First-principles data

The reaction [C4H9S]* + AlH3(NMe3) → H* + [C4H9S]AlH2(NMe3) (AlH3(NMe3) = trihydrido(trimethylamine)aluminium) at a full inhibitor layer of butanethiol (bound by BuSH → C4H9S* + ½ H2; 5.6 per nm²), less one molecule per cell, on bare TiN(100) (1.78 nm² cell, gas at 10 Pa) was studied in transition-state theory on r²SCAN+rVV10 (remark: not checked against measurements; from a constrained structure, not a true saddle; its electronic state is in doubt; the products lie above the transition state; the reference layer relaxed to a lower form; the top may be a constrained point on the way into the layer; with estimated vibrations), where its Arrhenius activation energy referenced to the adsorbed state at 250 °C equals 0.46 eV, its log10(ν / s⁻¹) of the reaction out of the adsorbed state at 250 °C equals 12.1 and its log k (base 10, k in s⁻¹) for the surface reaction from the adsorbed state at 250 °C equals 7.6. Within r²SCAN+rVV10, a full inhibitor layer of phenylphosphonic acid (bound by PhPO3H2 + OH* → PC6H6O3* + H2O) on methylated amorphous SiO2 (a model of SiOCH), with 2.8 Si-CH3 and 1.4 OH per nm² (1.45 nm² cell, 0.7 molecules per nm²) (remark: another form might fill its gaps; one patch of a glass that a learned potential made; the slab may have a lower form) is found to have a fractional coverage based on van der Waals radii of 0.30. MoO2Cl2 adsorbed on a full inhibitor layer of bis(dimethylamino)dimethylsilane (bound by SiMe2(NMe2)2 + H* → SiC4H12N* + C2H7N; 1.7 per nm²) on a-HfO$_2$ slab with 6.7 surface OH per nm² (surface cell area 1.19 nm²) was studied in HSE06-D3(BJ)//r²SCAN+rVV10 (remark: not checked against measurements; includes a rearrangement of the surface; one patch of a glass that a learned potential made), where its adsorption energy for molecular (undissociated) adsorption, negative if favourable equals -1.73 eV. Tricarbonyl(trimethylenemethane)ruthenium adsorbed on a full inhibitor layer of octylphosphonic acid (bound by OctPO3H2 → PC8H18O3* + ½ H2; 5.7 per nm²) on bare Ru(0001) (1.57 nm² cell) was studied in optB88-vdW//r²SCAN+rVV10 (remark: not checked against measurements), where its adsorption energy for molecular (undissociated) adsorption, negative if favourable equals -0.47 eV. Within r²SCAN+rVV10, the reaction [C4H9S]* + Mo(PhEt)2 → [C4H9S]Mo(PhEt)* + PhEt (Mo(PhEt)2 = bis(ethylbenzene)molybdenum) at a full inhibitor layer of butanethiol (bound by BuSH → C4H9S* + ½ H2; 6.1 per nm²), less one molecule per cell, on bare W(110) surface (surface cell area 1.48 nm²) (remark: not checked against measurements; a structure isn't fully relaxed; from a constrained structure, not a true saddle; the reference layer relaxed to a lower form) is found to have a transition-state energy referenced to the reactants at infinite separation of 4.87 eV. Within r²SCAN+rVV10, the reaction [C5H4N]* + Ru(PhEt)(Et-chd) → [C5H4N]Ru(PhEt)* + Et-chd (Ru(PhEt)(Et-chd) = (1-ethyl-1,4-cyclohexadiene)(ethylbenzene)ruthenium) at a full inhibitor layer of pyridine (bound by pyridine → C5H4N* + ½ H2; 4.7 per nm²), less one molecule per cell, on bare Cu(111) surface (surface cell area 1.48 nm²) (remark: not checked against measurements; from a constrained structure, not a true saddle) is found to have a transition-state energy referenced to the reactants at infinite separation of 1.90 eV and a reaction barrier from the adsorbed state of 2.83 eV.